Computed values

orthorhombic perovskite barium metatitanate, oxygen vacancy defect (v_{O}), site 4e at 0.5 0.24 0.27 / r2SCAN with HSE06 band edges (remark: further charges may be stable; By its imaginary polar vibration the perfect crystal would distort at 0 K, and these numbers are for the undistorted form) / 0–0 transition energy for hole capture starting from charge state +1 3.54 eV
Ca₃SbBO₃ [P6₃/mmc, #194], calcium vacancy defect (v_{Ca}), site 4f at 1/3 2/3 0.61 / r2SCAN with HSE06 band edges (remark: further charges may be stable) / ZPL position for electron capture by a center of charge -1 1.77 eV / lattice relaxation energy for electron capture by the -1 charge state 0.51 eV / average phonon energy ⟨ħω⟩ for electron trapping at a defect of charge -1 52 meV / lower bound on the electron–phonon coupling strength (Huang–Rhys S) for electron capture at defect charge -1 9.8 / classical electron capture barrier ΔEb (initial charge -1) 0.79 eV / emission peak energy for radiative electron capture in charge state -1 1.27 eV
wurtzite AlN [P63mc], interstitial Cr / DD-RSH-CAM / ZPL position for electron capture by a center of charge +3 3.78 eV / lattice relaxation energy for electron capture by the +3 charge state 0.96 eV / average phonon energy ⟨ħω⟩ for electron trapping at a defect of charge +3 76 meV / classical electron capture barrier ΔEb (initial charge +3) 2.07 eV / emission peak energy for radiative electron capture in charge state +3 2.82 eV / PL band width W(300 K) for electron capture by the +3 state 0.67 eV
rutile magnesium difluoride [P4₂/mnm, #136], oxygen replacing fluorine (O_{F}) / r2SCAN with HSE06 band edges / 0–0 transition energy for hole capture starting from charge state -1 5.16 eV / lattice relaxation energy for hole capture by the -1 charge state 1.77 eV / average phonon energy for hole capture in charge state -1 62 meV / lower limit on the Huang–Rhys factor for hole capture by a center of charge -1 28.4 / classical hole capture barrier from the configuration coordinate diagram (initial charge -1) 1.61 eV / peak emission energy Eem for hole capture at charge -1 (if radiative) 3.38 eV